r2SCAN gives Tc2Os7C (P-6m2) a modulus of rigidity (G) of 259 GPa and a Young's modulus E of 642 GPa.
a calculation of effective masses (r²SCAN on HSE06's structure, without spin-orbit coupling) predicts that HgTa$_3$O$_7$F$_3$ (Amm2) has an electron density-of-states effective mass of 0.68 mₑ, a m*$_{DOS}$,h of 3.63 mₑ, an average hole effective mass of 1.86 mₑ, a smallest vertical gap to the next band up among states near the conduction band edge of 1.63 eV, an electron effective mass in the lightest direction of 0.50 mₑ and an effective electron mass m$_n$* in the direction of largest mass of 1.03 mₑ.
HSE06 gives CrMoN$_4$ (P-6m2) a calculated direct gap E$_g$^dir of 0.40 eV.
r²SCAN+U predicts that Cs$_2$NiGeO$_4$ (Pca2$_1$) has a formation enthalpy of -1.70 eV atom⁻¹.